DFT results

- amorphous In-Zn-O with In:Zn = 1:5, Zn atom (bonded to 4 O; 3.09 Å from the defect) at an O vacancy holding two H (charge 0; as two H on metals; the missing O was bonded to 4 Zn; nearest metals Zn at 1.7 Å, Zn at 2.0 Å, Zn at 2.1 Å, Zn at 2.6 Å and In at 3.1 Å): LAK on r²SCAN geometries (remark: such values missed their lab check; a learned potential made the glass) C_Q(⁶⁷Zn) 18.4 MHz